Simulation summary

## NbB2 (P6/mmm), Cl migration by the interstitial mechanism, in the fastest direction, along [001], under 1 bar each of HCl and H2, as if the solution stayed dilute and no compound formed
PBEsol + harmonic transition-state theory on rescaled r2SCAN geometries and vibrations results
remark: not checked against measurements; the real crystal is probably full of vacancies, unlike this ideal one; the small cell strains the interstitial, raising its energy; the small cell strains the saddle, raising its energy
log10 permeability in atoms/(m·s) at 100 °C: -155.6
log10 permeability in atoms/(m·s) at 400 °C: -78.9
log10 permeability in atoms/(m·s) at 800 °C: -43.2

## a Si vacancy near the interface of SiO2 on relaxed Si0.5Ge0.5(001), 8.9 Å into the Si0.5Ge0.5 from interface 2, at a site bonded to 2 Ge + 2 Si
HSE06 results
remark: one site in one model; one charge is only metastable; this method missed its lab check
+1/0 CTL relative to the Si₀.₅Ge₀.₅ VBM: -0.05 eV
(+1/0) charge transition level below the CBM of Si₀.₅Ge₀.₅: 0.98 eV
ε(+1/0) − E_VBM, a-SiO₂: 4.20 eV
(+1/0) charge transition level below the CBM of amorphous SiO₂: 3.27 eV

## a-GaZnO (Ga:Zn = 1:5), O atom (bonded to 1 Ga and 2 Zn; 2.86 Å from the defect) at an O vacancy (charge 0; the missing O was bonded to 1 Ga and 2 Zn; nearest metals Ga at 1.5 Å, Zn at 1.5 Å, Zn at 2.2 Å, Zn at 3.2 Å and Zn at 3.6 Å)
HSE06 on r2SCAN geometries results
remark: such values missed their lab check; a learned potential made the glass
oxygen-17 quadrupolar coupling C_Q: 4.64 MHz

## the aqueous oxidation of the Si-Si bond of Si(SiH3)F2-SiH3 (a cluster model of silicon) by HO2⁻, 2 further explicit waters, etchant at 1 mol/L, multistep oxidation
LC-ωPBE-D3(BJ)/SMD//B3LYP-D4 results
remark: this method missed its lab check; the change with temperature is unreliable
log10(k_Eyring/s⁻¹) per bond at 80 °C with 1 mol/L etchant: 6.8

## (001)-oriented polar orthorhombic Hf₀.₅Zr₀.₅O₂ (space group Pca2_1) between short-circuited oxygen-terminated RuO₂(100) electrodes, 8 cation planes thick, ordered alloy, rutile RuO2 strained to fit the film, abrupt single-domain model, polarization counted from cubic fluorite, with 1/2 O removed and 1/2 N added for each outermost cation at its top interface, polarized away from the top interface
PBEsol with a finer k-mesh on r2SCAN+rVV10 geometries results
remark: the same calculation in HSE06 missed its lab check; an electrode reconstructed; sensitive to spin
electron Schottky barrier height with polarization pointing away from the interface: 2.51 eV
electron SBH at the interface on the head side of the polarization vector: 1.62 eV
hole barrier height for polarization directed away from the interface: 1.51 eV
hole injection barrier at the electrode to which the polarization points: 2.40 eV

## bare m-ZrO₂(001) surface, etch step CH3Cl(g) → CH3 (on 1 O) + Cl (on 2 Zr) (CH3Cl breaking its C-Cl bond), simulation cell with a 1.07 nm² cross-section parallel to the surface
rev-vdW-DF2//r2SCAN+rVV10 results
remark: not checked against measurements; the surface is metastable, as it has a lower form
activation energy from the adsorbed state: 1.67 eV
TS energy relative to separated reactants: 0.94 eV
barrier height for the reverse reaction: 2.67 eV

## θ-aluminium oxide (C2/m, No. 12), fluorine substitutional on oxygen (F_{O}), O sublattice position coordinated by 3 Al atoms, mean separation 1.79 Å, total spin magnetization 0 μB (charge state +1), 1 μB (charge state 0), metastable state of the +1 defect
HSE06 results
remark: one charge is never the lowest (negative U); such values missed their lab check
structural relaxation energy of the q = +1 state from the atomic positions of the q = 0 state: 2.72 eV
Huang–Rhys factor on the q = +1 potential energy surface, starting from the q = 0 structure: 56
effective phonon energy at charge +1, +1/0 configuration coordinate: 44 meV
effective phonon energy at charge 0, +1/0 configuration coordinate: 54 meV
emission bandwidth at 0 K for hole capture by a center of charge 0: 0.89 eV

## gaseous BBrI, name: bromoiodoboron
G0W0@ωB97X-D3(BJ)//ωB97X-D3(BJ) results
remark: not checked against measurements
negative of the energy of occupied level 7 relative to vacuum, counted from the highest, degenerate levels grouped: 12.5 eV
negative of the energy of occupied level 8 relative to vacuum, counted from the highest, degenerate levels grouped: 13.0 eV
negative of the energy of occupied level 9 relative to vacuum, counted from the highest, degenerate levels grouped: 13.3 eV
negative of the energy of occupied level 10 relative to vacuum, counted from the highest, degenerate levels grouped: 15.7 eV
negative of the energy of occupied level 11 relative to vacuum, counted from the highest, degenerate levels grouped: 16.3 eV
negative of the energy of occupied level 12 relative to vacuum, counted from the highest, degenerate levels grouped: 22.0 eV